harmonic transition-state theory on rev-vdW-DF2 predicts that the reaction N2O* → NO* + N* on Ir(111) precovered with 1.9 (EtCp) per nm² (1.61 nm² cell) (remark: this method missed its lab check on clean surfaces' barriers) has a log10 of the forward rate constant in s⁻¹ (200 °C) of 7.0, a log10 of the forward rate constant in s⁻¹ (300 °C) of 8.1, a log10 of the forward rate constant in s⁻¹ (400 °C) of 8.9 and a log10 of the reaction probability per collision from the gas (300 °C, if the layer doesn't block it) of -1.0.
harmonic transition-state theory on r2SCAN+rVV10//rev-vdW-DF2 gives the elementary step AlI3* → AlI2* + I* on the Al/Cu-terminated θ-CuAl2(101) surface (remark: the same calculation in rev-vdW-DF2 missed its lab check on barriers) a log10 of the forward rate constant in s⁻¹ (200 °C) of 12.5, a log10 of the forward rate constant in s⁻¹ (300 °C) of 12.4, a log10 of the forward rate constant in s⁻¹ (400 °C) of 12.4, a log10 of the backward rate constant in s⁻¹ (300 °C, per site at unit coverages) of 11.2 and a log10 of the reaction probability per collision from the gas (300 °C) of 0.0.
harmonic transition-state theory on RPBE//rev-vdW-DF2 predicts that the reaction SiH3Cl* → SiH2Cl* + H* on Ni/Si-terminated NiSi(111) precovered with 1.7 CH2CHCH2 per nm² (1.16 nm² cell) (remark: the barrier may be too low, as DFT didn't follow the whole path; the reactant is unbound in this method, so this means little) has a log10 of the forward rate constant in s⁻¹ (200 °C) of 12.9, a log10 of the forward rate constant in s⁻¹ (300 °C) of 12.9 and a log10 of the forward rate constant in s⁻¹ (400 °C) of 13.0.
harmonic transition-state theory on optB88-vdW//rev-vdW-DF2 predicts that the reaction cyclo[CH2CHCHCHCHCH]* → C6H6* + H* on Al/Ru-terminated RuAl(110) (remark: the same calculation in rev-vdW-DF2 missed its lab check on barriers) has a log10 of the forward rate constant in s⁻¹ (200 °C) of 7.7, a log10 of the forward rate constant in s⁻¹ (300 °C) of 8.7, a log10 of the forward rate constant in s⁻¹ (400 °C) of 9.4 and a log10 of the backward rate constant in s⁻¹ (300 °C, per site at unit coverages) of 4.2.